GFN1-xTB (tight binding) run on SiSn [P-3m1] finished: volume = 27 Å³ per atom